{"compound": "TeAsF", "space_group": "P3m1", "method": "rVV10", "remark": "doubtful: it relaxed to a cell whose proportions differ from the given one's by over 8%", "c13 [GPa]": 34.31, "c33 [GPa]": 41.13, "c44 [GPa]": 17.88, "ν (Hill average)": 0.309}
{"compound": "CsKPdH2", "space_group": "R3m", "method": "DFT-PBEsol", "c13 [GPa]": 7.96, "c33 [GPa]": 25.93, "c44 [GPa]": 4.83, "ν (Hill average)": 0.348, "polycrystalline longitudinal elastic wave velocity vl [km s⁻¹]": 2.432, "transverse acoustic velocity vT in polycrystalline form [km s⁻¹]": 1.175}
{"compound": "MgCd3Zn3Se7", "space_group": "R3m", "method": "DFT-PBEsol", "c13 [GPa]": 37.89, "c33 [GPa]": 98.02, "c44 [GPa]": 16.18, "ν (Hill average)": 0.345, "polycrystalline longitudinal elastic wave velocity vl [km s⁻¹]": 3.938, "transverse acoustic velocity vT in polycrystalline form [km s⁻¹]": 1.916}
{"compound": "CdBe5S5Se", "space_group": "P3m1", "method": "DFT-PBEsol", "c13 [GPa]": 42.15, "c33 [GPa]": 196.3, "c44 [GPa]": 38.92, "ν (Hill average)": 0.261, "polycrystalline longitudinal elastic wave velocity vl [km s⁻¹]": 6.584, "transverse acoustic velocity vT in polycrystalline form [km s⁻¹]": 3.745}
{"compound": "HfIn2Sn", "space_group": "I-4m2", "method": "HISS", "c13 [GPa]": 56.58, "c33 [GPa]": 147.2, "c44 [GPa]": 29.62, "ν (Hill average)": 0.316, "polycrystalline longitudinal elastic wave velocity vl [km s⁻¹]": 3.718, "transverse acoustic velocity vT in polycrystalline form [km s⁻¹]": 1.927}
{"compound": "CaFe2Al3", "space_group": "P4/mmm", "method": "HISS", "c13 [GPa]": 39.65, "c33 [GPa]": 130.6, "c44 [GPa]": 61.39, "largest local magnetic moment (spin contribution) [Bohr magnetons]": 2.843, "ν (Hill average)": 0.198, "polycrystalline longitudinal elastic wave velocity vl [km s⁻¹]": 6.172}
{"compound": "Ba2PtSe", "space_group": "R-3m", "method": "DFT-PBEsol", "c13 [GPa]": 33.25, "c33 [GPa]": 60.45, "c44 [GPa]": 30.51, "ν (Hill average)": 0.289, "polycrystalline longitudinal elastic wave velocity vl [km s⁻¹]": 3.198, "transverse acoustic velocity vT in polycrystalline form [km s⁻¹]": 1.743}
{"compound": "Al6PAs4Sb", "space_group": "P3m1", "method": "DFT-PBEsol", "c13 [GPa]": 35.55, "c33 [GPa]": 143.8, "c44 [GPa]": 29.41, "ν (Hill average)": 0.277, "empirically estimated Vickers hardness [GPa]": 5.537, "polycrystalline longitudinal elastic wave velocity vl [km s⁻¹]": 5.718}
{"compound": "Sr3Sc2O6", "space_group": "I4/mmm", "method": "DFT-PBEsol", "c13 [GPa]": 64.78, "c33 [GPa]": 184.8, "c44 [GPa]": 48.08, "ν (Hill average)": 0.296, "polycrystalline longitudinal elastic wave velocity vl [km s⁻¹]": 6.293, "transverse acoustic velocity vT in polycrystalline form [km s⁻¹]": 3.385}
{"compound": "stannite Ag2ZnSiS4", "method": "DFT-PBEsol", "c13 [GPa]": 64.94, "c33 [GPa]": 106.8, "c44 [GPa]": 28.70, "ν (Hill average)": 0.360, "polycrystalline longitudinal elastic wave velocity vl [km s⁻¹]": 4.796, "transverse acoustic velocity vT in polycrystalline form [km s⁻¹]": 2.244}
{"compound": "Cs2AuF", "space_group": "R-3m", "method": "DFT-HSE06", "c13 [GPa]": 10.03, "c33 [GPa]": 24.10, "c44 [GPa]": 8.68, "ν (Hill average)": 0.320, "polycrystalline longitudinal elastic wave velocity vl [km s⁻¹]": 1.938, "transverse acoustic velocity vT in polycrystalline form [km s⁻¹]": 0.996}
{"compound": "AgCuCdSiS4", "space_group": "I-4", "method": "DFT-HSE06", "c13 [GPa]": 54.97, "c33 [GPa]": 80.44, "c44 [GPa]": 31.54, "ν (Hill average)": 0.338, "polycrystalline longitudinal elastic wave velocity vl [km s⁻¹]": 4.770, "transverse acoustic velocity vT in polycrystalline form [km s⁻¹]": 2.358}
{"compound": "Be2SSe", "space_group": "I-42d", "method": "DFT-PBEsol", "c13 [GPa]": 59.36, "c33 [GPa]": 144.5, "c44 [GPa]": 74.71, "ν (Hill average)": 0.223, "polycrystalline longitudinal elastic wave velocity vl [km s⁻¹]": 6.950, "transverse acoustic velocity vT in polycrystalline form [km s⁻¹]": 4.150}
{"compound": "CsHI2", "space_group": "I4/mcm", "method": "DFT-PBEsol", "c13 [GPa]": 6.36, "c33 [GPa]": 11.19, "c44 [GPa]": 4.20, "ν (Hill average)": 0.294, "polycrystalline longitudinal elastic wave velocity vl [km s⁻¹]": 1.936, "transverse acoustic velocity vT in polycrystalline form [km s⁻¹]": 1.045}
{"compound": "EuMn2Bi2", "space_group": "P-3m1", "method": "DFT-r2SCAN", "remark": "not the ground state", "c13 [GPa]": 23.80, "c33 [GPa]": 64.53, "c44 [GPa]": 22.42, "largest local magnetic moment (spin contribution) [Bohr magnetons]": 7.041, "ν (Hill average)": 0.265, "polycrystalline longitudinal elastic wave velocity vl [km s⁻¹]": 2.991}
{"compound": "Ba2Mg", "space_group": "I4/mmm", "method": "DFT-HSE06", "c13 [GPa]": 8.54, "c33 [GPa]": 17.58, "c44 [GPa]": 10.28, "ν (Hill average)": 0.223, "polycrystalline longitudinal elastic wave velocity vl [km s⁻¹]": 2.675, "transverse acoustic velocity vT in polycrystalline form [km s⁻¹]": 1.597}